Calculations on MgSeCl6 (R-3) with r2SCAN+rVV10 yield a volume of 23 Å³ per atom. With r2SCAN+rVV10, we obtain for LiSn2Br5 (C2/c) an energy of formation of -1.0 eV per atom. With DD-r2SCANH, we obtain for K2TiS3 (Cmcm) an excess of the least direct gap over the band gap by DD-r2SCANH of 0.00 eV. With r2SCAN, we obtain for cesium tin fluoride (Pm-3m) an energy of formation of -2.6 eV per atom. Calculations on RbTaB2O6 (Cm) with r2SCAN yield a largest coupling of a longitudinal thickness vibration of 28.9 %, a largest longitudinal piezoelectric strain coefficient of 37.1 pC/N, a largest longitudinal piezoelectric stress coefficient of 3.61 C/m², a largest transverse coefficient e31,f of a clamped film of 2.47 C/m², a largest longitudinal piezoelectric voltage coefficient of 117.8 mV m/N and a largest harvesting figure e31,f²/ε of 20.7 GPa. With LDA, we obtain for Na5LuW4O16 (C2/m) an energy of formation of -2.5 eV per atom. Calculations on NaHg (Fd-3m) with r2SCAN, for the best-conducting or the mean polarisation (remark: above a zero of ε1 at 1.72 eV that is too damped to count) yield an energy of the lowest plasmon for the best-conducting or the mean polarisation of 6.82 eV. With r2SCAN, we obtain for Cd3Se (P4/mmm) a density of 6.88 g/cm³, an energy above competing phases of 307 meV/atom, a cohesive energy of 1.51 eV/atom and a states at Fermi level of 0.25 per eV per atom. Calculations on Na2LiGa3I12 (I-4) with a fit to the RPA's screening (on r2SCAN's bands) yield an inverse range of the screening of 1.10 Å⁻¹. Calculations on Li2ZnMo2N4 (R-3m) (temperature: 300) with Boltzmann equation in r2SCAN yield a mean lattice thermal conductivity at 300 K by the Boltzmann equation in r2SCAN of 16.28 W/(m K), a lattice thermal conductivity in its worst direction at 300 K by the Boltzmann equation in r2SCAN of 3.23 W/(m K), a ratio of the best direction's lattice thermal conductivity to the worst's at 300 K by the Boltzmann equation in r2SCAN of 7.06, a mean width of the phonons, as a share of their frequency, at 300 K by the Boltzmann equation in r2SCAN of 0.9 % and a share of the lattice thermal conductivity that is tunnelling between modes at 300 K by the Boltzmann equation in r2SCAN of 1 %. Calculations on AgHS (R3m) with HSE06 yield a calculated band gap of 1.8 eV. With r2SCAN, we obtain for Dy2Sc2S5 (C2/m) a volume of 21 Å³ per atom. Calculations on KNaMgGeO4 (I-4) with PBEsol yield a volume of 14 Å³ per atom. Calculations on Na2CdSe2 (I-42d) with r2SCAN+rVV10 yield an energy above competing phases of 32 meV/atom. With r2SCAN+D4, we obtain for Y2AsO3F3 (P-1) (remark: without LO-TO splitting) a top optical phonon of 763 cm⁻¹. Calculations on NaLiTeO4 (Pmc21) with r2SCAN yield a volume of 12 Å³ per atom. With HSE06, we obtain for KSnSb (R-3m) a calculated least direct gap of 0.89 eV. Calculations on YBi2O3Cl3 (Pmmn) with r2SCAN+D4 yield an energy of formation of -2.2 eV per atom. Calculations on CaICl3 (P2/m) with r2SCAN+rVV10 yield a calculated band gap of 2.0 eV. Calculations on Cs3GaS3 (C2/m) with r2SCAN yield an energy of formation of -1.3 eV per atom. As measured, KCl (Fm-3m) has a bulk modulus of 17.5 GPa (rocksalt, 298 K, isothermal, from compiled compressibilities). With r2SCAN+rVV10, we obtain for B1 potassium chloride a bulk modulus of 21 GPa. With r2SCAN+rVV10, we obtain for RaMo3S3 (P63/m) a net moment of 0.0 μB per atom. Calculations on Mg6AuSb2 (P63/mcm) with r2SCAN, from the optical spectrum yield a plasma energy of the free electrons of 6.95 eV. Calculations on YAgPo2 (P3m1) with r2SCAN with spin-orbit coupling yield a valley splitting of the valence edge in r2SCAN of 0.000 meV. Calculations on KTlBi2S4 (P2/m) with r2SCAN+rVV10, averaged at 300 K yield a mean hole mass of 0.25 mₑ. Calculations on CaSiH (R-3m) with PBEsol yield a logarithmic mean energy of the phonons that couple of 27.7 meV and a product of λ and the phonons' mean square energy of 653 meV². With r2SCAN, we obtain for GaGeS (R-3m) a calculated band gap of 0.4 eV. Calculations on PbThTe (P4/nmm) with PBEsol yield a density of 10.58 g/cm³ and a states at Fermi level of 0.32 per eV per atom. With phonons alone in PBEsol, at 300 K, we obtain for Sc2CSb (P63/mmc) a mean free path of electrons at 300 K of 8.3 nm. With r2SCAN+rVV10, we obtain for Ca2HgAs2 (Cmc21) a volume of 25 Å³ per atom. With r2SCAN+rVV10, we obtain for Cs2NaPS4 (C2) an energy of formation of -1.1 eV per atom. With r2SCAN+rVV10, we obtain for RbSbCl6 (C2/c) a density of 3.19 g/cm³, an energy above competing phases of -85 meV/atom and a cohesive energy of 2.80 eV/atom.